crystal & symmetry & theory & G-modulus [GPa] & tensile modulus [GPa] \\
\hline
BaSe3S4 & P3 & GGA-PBEsol & 7 & 19 \\